Computed values

[ωB97X-D3(BJ)] gaseous Ru(chd)(CO)3⁻, doublet, rearranged, anion of: tricarbonyl(1,3-cyclohexadiene)ruthenium: Hirshfeld charge on the Ru atom = 0.22 e, Hirshfeld spin population on the Ru atom = 0.54
[ωB97X-D3(BJ)] gaseous RuBr4⁻, quartet, anion of: ruthenium tetrabromide (remark: a ground state's spin is unsure): Hirshfeld charge on the Ru atom = 0.30 e, Hirshfeld charge on each Br atom = -0.33 e, Hirshfeld spin population on the Ru atom = 2.43, Hirshfeld spin population on each Br atom = 0.14
[ωB97X-D3(BJ)] gaseous RuCl2(CO)2⁺, doublet, cation of: dicarbonyldichlororuthenium (remark: a ground state's spin is unsure): Hirshfeld charge on the Ru atom = 0.63 e, Hirshfeld charge on each Cl atom = -0.03 e, Hirshfeld charge on each carbonyl ligand = 0.22 e, Hirshfeld spin population on the Ru atom = 0.47, Hirshfeld spin population on each Cl atom = 0.26, Hirshfeld spin population on each carbonyl ligand = 0.00
[ωB97X-D3(BJ)] gaseous RuFCl3⁻, quartet, anion of: trichlorofluororuthenium: Hirshfeld charge on the Ru atom = 0.41 e, Hirshfeld charge on the F atom = -0.34 e, least positive Hirshfeld charge on one Cl atom = -0.36 e, most positive Hirshfeld charge on one Cl atom = -0.35 e, Hirshfeld spin population on the Ru atom = 2.46, Hirshfeld spin population on the F atom = 0.15
[ωB97X-D3(BJ)] gaseous RuI3, name: ruthenium triiodide: Hirshfeld charge on the Ru atom = 0.28 e, least positive Hirshfeld charge on one I atom = -0.12 e, most positive Hirshfeld charge on one I atom = -0.04 e, Hirshfeld spin population on the Ru atom = 2.29, lowest Hirshfeld spin population on one I atom = 0.23, highest Hirshfeld spin population on one I atom = 0.24
[ωB97X-D3(BJ)] gaseous RuH3⁺, triplet, rearranged, cation of: ruthenium trihydride: Hirshfeld charge on the Ru atom = 0.83 e, least positive Hirshfeld charge on one H atom = 0.02 e, most positive Hirshfeld charge on one H atom = 0.08 e, Hirshfeld spin population on the Ru atom = 1.99, lowest Hirshfeld spin population on one H atom = -0.01, highest Hirshfeld spin population on one H atom = 0.01
[ωB97X-D3(BJ)] gaseous RuCl(CO)⁺, triplet, cation of: carbonylchlororuthenium: Hirshfeld charge on the Ru atom = 0.82 e, Hirshfeld charge on the Cl atom = 0.00 e, Hirshfeld charge on the carbonyl ligand = 0.18 e, Hirshfeld spin population on the Ru atom = 1.80, Hirshfeld spin population on the Cl atom = 0.20, Hirshfeld spin population on the carbonyl ligand = -0.01
[ωB97X-D3(BJ)] gaseous Ru(allyl)2(CO), name: bis(allyl)(carbonyl)ruthenium: Hirshfeld charge on the Ru atom = 0.40 e, Hirshfeld charge on each allyl ligand = -0.15 e, Hirshfeld charge on the carbonyl ligand = -0.10 e
[ωB97X-D3(BJ)] gaseous RuF(NH2)⁺, quartet, cation of: amidofluororuthenium: Hirshfeld charge on the Ru atom = 0.99 e, Hirshfeld charge on the F atom = -0.16 e, Hirshfeld charge on the amido ligand = 0.17 e, Hirshfeld spin population on the Ru atom = 2.67, Hirshfeld spin population on the F atom = 0.24, Hirshfeld spin population on the amido ligand = 0.08
[ωB97X-D3(BJ)] gaseous RuF2(OH), name: difluoro(hydroxo)ruthenium: Hirshfeld charge on the Ru atom = 0.78 e, Hirshfeld charge on each F atom = -0.31 e, Hirshfeld charge on the hydroxo ligand = -0.16 e, Hirshfeld spin population on the Ru atom = 2.50, Hirshfeld spin population on each F atom = 0.18, Hirshfeld spin population on the hydroxo ligand = 0.15
[ωB97X-D3(BJ)] gaseous Ru(allyl)(cod)⁺, singlet, cation of: (allyl)(1,5-cyclooctadiene)ruthenium: Hirshfeld charge on the Ru atom = 0.51 e, Hirshfeld charge on the allyl ligand = 0.14 e, Hirshfeld charge on the 1,5-cyclooctadiene ligand = 0.35 e
[ωB97X-D3(BJ)] gaseous RuH3⁻, singlet, anion of: ruthenium trihydride (remark: a ground state's spin is unsure): Hirshfeld charge on the Ru atom = -0.32 e, Hirshfeld charge on each H atom = -0.23 e